First-principles data

When D022 NbPd3 (I4/mmm, tetragonal) (r2SCAN-relaxed structure) is calculated with r2SCAN + spin-orbit coupling, the average Fermi velocity is 5.57 ×10⁵ m/s.
We ran r²SCAN on C40 Si2V (P6222, hexagonal) (r2SCAN-relaxed structure) and found that its average Fermi velocity is 2.86 ×10⁵ m/s.
We ran r²SCAN on Mn5Si3-type Si3Zr5 (r2SCAN-relaxed structure) and found that its average Fermi velocity is 4.17 ×10⁵ m/s.
We ran LAK on β-Mo2N (r2SCAN-relaxed structure) (remark: the lattice has imaginary phonons at 295 K in one or more functionals) and found that its average Fermi velocity is 4.67 ×10⁵ m/s.
We ran r2SCAN + spin-orbit coupling on orthorhombic Sc-Rh-In compound Sc5Rh2In4 (Pbam, orthorhombic) (r2SCAN-relaxed structure, c < a < b) and found that its average Fermi velocity is 4.29 ×10⁵ m/s.
We ran r2SCAN + spin-orbit coupling on Zr2Cd (I4/mmm) (r2SCAN structure) and found that its average Fermi velocity is 4.56 ×10⁵ m/s.
We ran PBEsol on hexagonal Hf-Ni-Sn compound Hf5NiSn3 (P63/mcm, hexagonal) (r2SCAN-relaxed structure) and found that its average Fermi velocity is 3.11 ×10⁵ m/s.
When tetragonal SrRh2P2 (strontium rhodium phosphide) (I4/mmm, tetragonal) (r2SCAN-relaxed structure) is calculated with r2SCAN + spin-orbit coupling, the average Fermi velocity is 5.14 ×10⁵ m/s.
When orthorhombic La-Rh compound LaRh (Cmcm, orthorhombic) (relaxed using the r2SCAN functional, a the shortest axis and b the longest) is calculated with LAK, the average Fermi velocity is 5.47 ×10⁵ m/s.
When monoclinic NbSe3 (niobium selenide) (P21/m, monoclinic) (relaxed using the r2SCAN functional, b the shortest axis and c the longest) is calculated with PBEsol (remark: without dispersion, so weakly bound layers or chains may lie too far apart), the average Fermi velocity is 3.80 ×10⁵ m/s.
We ran r²SCAN on ScCuGe (P-62m) (r2SCAN structure) and found that its average Fermi velocity is 3.86 ×10⁵ m/s.
We ran PBEsol on tetragonal Cr2B (chromium boride) (I4/mcm, tetragonal) (r2SCAN-relaxed structure) (remark: the lattice has imaginary phonons at 295 K in one or more functionals) and found that its average Fermi velocity is 3.01 ×10⁵ m/s.
When CaHg3 (P63/mmc) (r2SCAN structure) is calculated with r²SCAN, the average Fermi velocity is 9.24 ×10⁵ m/s.
When rhombohedral Li2Si (lithium silicide) (R-3m, rhombohedral) (r2SCAN-relaxed structure) is calculated with r²SCAN, the average Fermi velocity is 8.11 ×10⁵ m/s.
When monoclinic Sc3NiSi3 (scandium nickel silicide) (C2/m, monoclinic) (relaxed using the r2SCAN functional, b the shortest axis and c the longest) is calculated with LAK, the average Fermi velocity is 3.14 ×10⁵ m/s.
We ran r²SCAN on CrB-type SiSr (Cmcm, orthorhombic) (r2SCAN-relaxed structure, c < a < b) and found that its average Fermi velocity is 4.75 ×10⁵ m/s.
We ran r²SCAN on cubic HfSb (hafnium antimonide) (P213, cubic) (r2SCAN-relaxed structure) and found that its average Fermi velocity is 6.26 ×10⁵ m/s.
When A15 SnTa3 (r2SCAN-relaxed structure) is calculated with r²SCAN, the average Fermi velocity is 3.39 ×10⁵ m/s.
When Hf3Si2 (P4/mbm) (r2SCAN structure) is calculated with HSE06, the average Fermi velocity is 4.72 ×10⁵ m/s.
When hexagonal LuAuSi (lutetium gold silicide) (P-6m2, hexagonal) (r2SCAN-relaxed structure) is calculated with r²SCAN, the average Fermi velocity is 6.27 ×10⁵ m/s.
When orthorhombic BaCu2P4 (barium copper phosphide) (Fddd, orthorhombic) (r2SCAN-relaxed structure, a < b < c) is calculated with LAK, the average Fermi velocity is 3.85 ×10⁵ m/s.
We ran r²SCAN on Cu3Au-type Pt3Sn (r2SCAN-relaxed structure) (remark: the lattice has imaginary phonons at 295 K in one or more functionals) and found that its average Fermi velocity is 3.61 ×10⁵ m/s.
We ran LAK on Sr3Al2Si2 (Immm) (r2SCAN structure, axes a < b < c) and found that its average Fermi velocity is 4.80 ×10⁵ m/s.
When Zr5Sn3S (P63/mcm) (r2SCAN structure) is calculated with LAK, the average Fermi velocity is 3.91 ×10⁵ m/s.